First-principles data

SiH4 on the (0001) face of β-Si3N4 with surface densities of 6.0 nm⁻² Cl and 6.0 nm⁻² NH, molecularly adsorbed at 0.67 per nm² | r2SCAN+rVV10 | deformation energy of the surface 0.00 eV | deformation energy of the adsorbate 0.00 eV | interaction energy of the deformed adsorbate and surface -0.14 eV | nonlocal dispersion term of the adsorption energy -0.11 eV | zero-point energy change on adsorption 0.03 eV | highest harmonic wavenumber of the adsorbate 2242 cm-1
SiH(NMe2)3 adsorbed on Si0.5Ge0.5(100)-(2×1), with one H on each dimer atom, molecularly adsorbed at 0.82 per nm² | r2SCAN+rVV10 (remark: one random arrangement of the alloy) | deformation energy of the surface 0.01 eV | deformation energy of the adsorbate 0.03 eV | interaction energy of the deformed adsorbate and surface -0.62 eV | nonlocal dispersion term of the adsorption energy -0.50 eV
Br2 adsorbed on the hydroxylated α-Al2O3 (0001) surface (15.3 bridging OH nm⁻²), molecularly adsorbed at 0.73 per nm² | r2SCAN+rVV10 | deformation energy of the surface 0.10 eV | deformation energy of the adsorbate 0.06 eV | interaction energy of the deformed adsorbate and surface -0.94 eV | nonlocal dispersion term of the adsorption energy -0.18 eV | zero-point energy change on adsorption 0.02 eV | highest harmonic wavenumber of the adsorbate 263 cm-1
AlEt3 adsorbed on hydroxylated monoclinic ZrO2(-111), with 4.5 bridging OH per nm², coverage 0.75 per nm², intact | r2SCAN+rVV10 (remark: a bond of the surface opens) | deformation energy of the surface 0.77 eV | deformation energy of the adsorbate 0.72 eV | interaction energy of the deformed adsorbate and surface -3.73 eV | nonlocal dispersion term of the adsorption energy -0.54 eV
W(NtBu)2(NMe2)2 adsorbed on bare NiSi(010), in the setting Pnma, whose b is the shortest axis, molecularly adsorbed at 0.44 per nm² | r2SCAN+rVV10 (remark: partly dissociated, with a bond stretched by over 18%; the thin slab distorts; the surface is metastable, as it has a lower form) | deformation energy of the surface 0.32 eV | deformation energy of the adsorbate 5.37 eV | interaction energy of the deformed adsorbate and surface -9.49 eV | nonlocal dispersion term of the adsorption energy -1.42 eV
Zr(NEtMe)4 adsorbed on Si(100)-(2×1), with one Cl on each dimer atom, coverage 0.42 per nm², intact | r2SCAN+rVV10 (remark: the gap nearly closes, so it's sensitive to the cell and method) | deformation energy of the surface 0.00 eV | deformation energy of the adsorbate 0.05 eV | interaction energy of the deformed adsorbate and surface -0.73 eV | nonlocal dispersion term of the adsorption energy -0.55 eV
HF on O-precovered Mo(110) (half monolayer, threefold hollows, 2×1 periodicity), molecularly adsorbed at 0.89 per nm² | r2SCAN+rVV10 (remark: at best metastable, as a reacted form is lower in r2SCAN+rVV10) | deformation energy of the surface 0.10 eV | deformation energy of the adsorbate 0.10 eV | interaction energy of the deformed adsorbate and surface -0.71 eV | nonlocal dispersion term of the adsorption energy -0.11 eV | zero-point energy change on adsorption 0.06 eV | highest harmonic wavenumber of the adsorbate 2858 cm-1
SiCl4 adsorbed on fluorinated wurtzite ZnO(0001), with 5.6 bridging F per nm², coverage 0.92 per nm², intact | r2SCAN+rVV10 (remark: the slab has an unscreened polarization field; at best metastable, as a reacted form is lower in r2SCAN+rVV10; a bond of the surface opens) | deformation energy of the surface 1.68 eV | deformation energy of the adsorbate 2.50 eV | interaction energy of the deformed adsorbate and surface -5.62 eV | nonlocal dispersion term of the adsorption energy -0.50 eV | zero-point energy change on adsorption 0.03 eV | highest harmonic wavenumber of the adsorbate 792 cm-1
EtOH adsorbed on bare cubic TaN(100), distorted, coverage 0.65 per nm², intact | r2SCAN+rVV10 (remark: the thin slab distorts; the surface is metastable, as it has a lower form) | deformation energy of the surface 0.09 eV | deformation energy of the adsorbate 0.05 eV | interaction energy of the deformed adsorbate and surface -1.42 eV | nonlocal dispersion term of the adsorption energy -0.30 eV
NH adsorbate on the (101) surface of α-cristobalite SiO2 bearing 2.4 Me3SiO– and 2.4 OH groups per nm², molecularly adsorbed at 0.61 per nm² | r2SCAN+rVV10 (remark: one of several forms of this termination; at best metastable, as a reacted form is lower in r2SCAN+rVV10) | deformation energy of the surface 0.10 eV | deformation energy of the adsorbate 0.00 eV | interaction energy of the deformed adsorbate and surface -0.54 eV | nonlocal dispersion term of the adsorption energy -0.13 eV | zero-point energy change on adsorption 0.07 eV | highest harmonic wavenumber of the adsorbate 3309 cm-1
C2H6 adsorbed on hydroxylated anatase TiO2(001), with 4.7 terminal OH per nm², coverage 0.78 per nm², intact | r2SCAN+rVV10 (remark: the real surface's reconstruction is left out) | deformation energy of the surface 0.01 eV | deformation energy of the adsorbate 0.00 eV | interaction energy of the deformed adsorbate and surface -0.28 eV | nonlocal dispersion term of the adsorption energy -0.16 eV
SiH2(NEt2)2 adsorbed on bare Ir(111), coverage 0.63 per nm², intact | r2SCAN+rVV10 (remark: at best metastable, as a reacted form is lower in r2SCAN+rVV10) | deformation energy of the surface 0.02 eV | deformation energy of the adsorbate 0.41 eV | interaction energy of the deformed adsorbate and surface -2.10 eV | nonlocal dispersion term of the adsorption energy -1.03 eV
H2O2 on the bare RuAl(110) surface, molecularly adsorbed at 1.00 per nm² | r2SCAN+rVV10 (remark: at best metastable, as a reacted form is lower in r2SCAN+rVV10) | deformation energy of the surface 0.05 eV | deformation energy of the adsorbate 0.02 eV | interaction energy of the deformed adsorbate and surface -0.90 eV | nonlocal dispersion term of the adsorption energy -0.17 eV | zero-point energy change on adsorption 0.02 eV | highest harmonic wavenumber of the adsorbate 3704 cm-1
(benzene)(1,3-cyclohexadiene)ruthenium adsorbed on diamond(100)-(2×1), with one H on each dimer atom, molecularly adsorbed at 0.99 per nm² | r2SCAN+rVV10 | deformation energy of the surface 0.00 eV | deformation energy of the adsorbate 0.00 eV | interaction energy of the deformed adsorbate and surface -0.53 eV | nonlocal dispersion term of the adsorption energy -0.49 eV
MeNH2 adsorbed on bare C54-TiSi2(001), molecularly adsorbed at 0.64 per nm² | r2SCAN+rVV10 (remark: the thin slab distorts; the surface is metastable, as it has a lower form) | deformation energy of the surface 0.06 eV | deformation energy of the adsorbate 0.02 eV | interaction energy of the deformed adsorbate and surface -1.59 eV | nonlocal dispersion term of the adsorption energy -0.21 eV
MoF6 on am-InGaZnO4 with a surface OH concentration of 6.9×10¹⁴ cm⁻², molecularly adsorbed at 0.86 per nm² | r2SCAN+rVV10 (remark: one small patch, and a learned potential made the glass; the surface is metastable, as it has a lower form; at best metastable, as a reacted form is lower in r2SCAN+rVV10; a bond of the surface opens) | deformation energy of the surface 4.27 eV | deformation energy of the adsorbate 4.04 eV | interaction energy of the deformed adsorbate and surface -10.65 eV | nonlocal dispersion term of the adsorption energy -0.40 eV
HfCl4 adsorbed on germanium (100)-(2×1) with one SH and one H on every dimer, the SH groups lined up on the same side of the row, molecularly adsorbed at 0.78 per nm² | r2SCAN+rVV10 | deformation energy of the surface 0.19 eV | deformation energy of the adsorbate 0.53 eV | interaction energy of the deformed adsorbate and surface -1.64 eV | nonlocal dispersion term of the adsorption energy -0.42 eV | zero-point energy change on adsorption 0.01 eV | highest harmonic wavenumber of the adsorbate 370 cm-1
MoCl5 on the bare TiN(100) surface, molecularly adsorbed at 0.86 per nm² | r2SCAN+rVV10 | deformation energy of the surface 1.16 eV | deformation energy of the adsorbate 2.03 eV | interaction energy of the deformed adsorbate and surface -9.76 eV | nonlocal dispersion term of the adsorption energy -0.75 eV | zero-point energy change on adsorption 0.04 eV | highest harmonic wavenumber of the adsorbate 359 cm-1
pyridine adsorbed on fluorinated bixbyite Y2O3(111), with 3.1 bridging F per nm², molecularly adsorbed at 0.52 per nm² | r2SCAN+rVV10 | deformation energy of the surface 0.13 eV | deformation energy of the adsorbate 0.02 eV | interaction energy of the deformed adsorbate and surface -1.51 eV | nonlocal dispersion term of the adsorption energy -0.40 eV
Pt(MeCp)Me3 adsorbed on bare monoclinic HfO2(-111), molecularly adsorbed at 0.76 per nm² | r2SCAN+rVV10 | deformation energy of the surface 0.14 eV | deformation energy of the adsorbate 0.08 eV | interaction energy of the deformed adsorbate and surface -1.34 eV | nonlocal dispersion term of the adsorption energy -0.61 eV
pyridine adsorbed on a free monolayer of MoS2, with one top S in 16 missing, molecularly adsorbed at 0.72 per nm² | r2SCAN+rVV10 | deformation energy of the surface 0.00 eV | deformation energy of the adsorbate 0.00 eV | interaction energy of the deformed adsorbate and surface -0.47 eV | nonlocal dispersion term of the adsorption energy -0.32 eV
WO2Cl2 adsorbed on the bare (111) facet of Cu, molecularly adsorbed at 1.14 per nm² | r2SCAN+rVV10 (remark: at best metastable, as a reacted form is lower in r2SCAN+rVV10) | deformation energy of the surface 0.04 eV | deformation energy of the adsorbate 0.05 eV | interaction energy of the deformed adsorbate and surface -0.83 eV | nonlocal dispersion term of the adsorption energy -0.44 eV | zero-point energy change on adsorption 0.00 eV | highest harmonic wavenumber of the adsorbate 1027 cm-1
BuNH2 adsorbed on bare Co(0001), molecularly adsorbed at 1.19 per nm² | r2SCAN+rVV10 | deformation energy of the surface 0.14 eV | deformation energy of the adsorbate 0.06 eV | interaction energy of the deformed adsorbate and surface -1.64 eV | nonlocal dispersion term of the adsorption energy -0.49 eV
NO adsorbed on 4H-SiC(0001), with one H on each top Si atom, coverage 1.02 per nm², intact | r2SCAN+rVV10 (remark: at best metastable, as a reacted form is lower in r2SCAN+rVV10) | deformation energy of the surface 0.00 eV | deformation energy of the adsorbate 0.00 eV | interaction energy of the deformed adsorbate and surface -0.09 eV | nonlocal dispersion term of the adsorption energy -0.07 eV | zero-point energy change on adsorption 0.01 eV | highest harmonic wavenumber of the adsorbate 1946 cm-1
acetylacetone (enol) adsorbed on hydroxylated hexagonal La2O3(0001), with 10.0 OH per nm², molecularly adsorbed at 0.83 per nm² | r2SCAN+rVV10 (remark: one of several forms of this termination; the surface is metastable, as it has a lower form; at best metastable, as a reacted form is lower in r2SCAN+rVV10; a bond of the surface opens) | deformation energy of the surface 2.12 eV | deformation energy of the adsorbate 2.43 eV | interaction energy of the deformed adsorbate and surface -5.72 eV | nonlocal dispersion term of the adsorption energy -0.58 eV
EtSH adsorbed on a free monolayer of WSe2, coverage 0.66 per nm², intact | r2SCAN+rVV10 | deformation energy of the surface 0.00 eV | deformation energy of the adsorbate 0.00 eV | interaction energy of the deformed adsorbate and surface -0.33 eV | nonlocal dispersion term of the adsorption energy -0.23 eV
Hf(NMe2)4 adsorbed on bare Rh(111), coverage 1.01 per nm², intact | r2SCAN+rVV10 | deformation energy of the surface 0.62 eV | deformation energy of the adsorbate 1.29 eV | interaction energy of the deformed adsorbate and surface -5.96 eV | nonlocal dispersion term of the adsorption energy -1.51 eV
H2O adsorbed on Ru(0001)-(2×2)-O with 0.25 ML O in hcp hollows, molecularly adsorbed at 0.99 per nm² | r2SCAN+rVV10 | deformation energy of the surface 0.04 eV | deformation energy of the adsorbate 0.01 eV | interaction energy of the deformed adsorbate and surface -1.06 eV | nonlocal dispersion term of the adsorption energy -0.17 eV | zero-point energy change on adsorption 0.10 eV | highest harmonic wavenumber of the adsorbate 3752 cm-1
RuCpEt(CO)2 adsorbed on bare Cu2O(111), coverage 0.81 per nm², intact | r2SCAN+rVV10 (remark: the surface is metastable, as it has a lower form) | deformation energy of the surface 0.59 eV | deformation energy of the adsorbate 0.52 eV | interaction energy of the deformed adsorbate and surface -2.56 eV | nonlocal dispersion term of the adsorption energy -0.66 eV
HfCl4 adsorbed on the bare (110) facet of Ta, molecularly adsorbed at 0.81 per nm² | r2SCAN+rVV10 (remark: partly dissociated, with a bond stretched by over 18%) | deformation energy of the surface 0.70 eV | deformation energy of the adsorbate 4.54 eV | interaction energy of the deformed adsorbate and surface -8.69 eV | nonlocal dispersion term of the adsorption energy -0.79 eV | zero-point energy change on adsorption 0.01 eV | highest harmonic wavenumber of the adsorbate 287 cm-1
1,2,4-triazole adsorbed on W(110), with half a layer of O in threefold hollows (2×1), molecularly adsorbed at 0.88 per nm² | r2SCAN+rVV10 (remark: at best metastable, as a reacted form is lower in r2SCAN+rVV10) | deformation energy of the surface 0.30 eV | deformation energy of the adsorbate 0.05 eV | interaction energy of the deformed adsorbate and surface -1.70 eV | nonlocal dispersion term of the adsorption energy -0.37 eV
atomic F adsorbed on fluorinated β-Ga2O3(010), with 2.9 terminal F and 8.7 bridging F per nm², adsorbate surface density 0.73 × 10¹⁸ m⁻² | r2SCAN+rVV10 (remark: the surface is metastable, as it has a lower form; a bond of the surface opens) | deformation energy of the surface 3.17 eV | interaction energy of the deformed adsorbate and surface -4.83 eV | nonlocal dispersion term of the adsorption energy -0.07 eV | zero-point energy change on adsorption 0.06 eV | highest harmonic wavenumber of the adsorbate 490 cm-1